DFT results

[HSE] oxygen vacancy with 2 neighboring O replaced by 2 N near the interface between amorphous SiO2 and amorphous InGaZnO4 (model 2), distance from interface 1 into the amorphous SiO2: 0.4 Å (remark: one site in one model): total spin magnetization in charge state -1 = 1 Bohr magnetons, max. Hirshfeld spin per atom (In, q = -1) = 0.30 Bohr magnetons
[HSE] Cu substituting for S in free-standing monolayer 2H-MoS2 (remark: such sites, shapes and spins missed their lab check): total spin magnetisation (q = +1) = 0.0 Bohr magnetons, nearest-neighbour Cu–Mo distance in charge state +1 = 2.66 Å, Bader (QTAIM) charge of the Cu atom, q = +1 = 0.18 e, total spin magnetisation (q = 0) = 1 Bohr magnetons, nearest-neighbour Cu–Mo distance in charge state 0 = 2.64 Å, Bader (QTAIM) charge of the Cu atom, q = 0 = 0.16 e
[HSE] a regular Si-Si bond with added 2 H near the interface of SiO2 on Si(001), 0.2 Å into the amorphous SiO2 from interface 2 (remark: one site in one model; the passivant doesn't stay bonded at the defect; the defect moves or rebonds away from this site): total spin magnetization in charge state +1 = 1 Bohr magnetons, max. Hirshfeld spin per atom (Si, q = +1) = 0.51 Bohr magnetons
[HSE] Al substituting for W in free-standing monolayer 2H-WS2 (remark: such sites, shapes and spins missed their lab check): total spin magnetisation (q = -2) = 1 Bohr magnetons, nearest-neighbour Al–S distance in charge state -2 = 2.35 Å, Bader (QTAIM) charge of the Al atom, q = -2 = 2.39 e
[HSE] V_C near the interface of 4H-SiC with SiO2 on both polar c-plane faces, within the 4H-SiC layer, 1.3 Å from its Si-polar (0001) face adjoining SiO2 at interface 1, site bonded to 4 Si (remark: one site in one model): total spin magnetization in charge state -1 = 1 Bohr magnetons, smallest Si-Si interatomic distance across the vacant site (charge state -1) = 2.60 Å, max. Hirshfeld spin per atom (Si, q = -1) = 0.25 Bohr magnetons
[HSE] V_O with 2 added H near the a-Al2O3/a-InGaZnO4 interface, distance from interface 2 into the amorphous Al2O3: 0.4 Å (remark: one site in one model): total spin magnetization in charge state +2 = 0.00 Bohr magnetons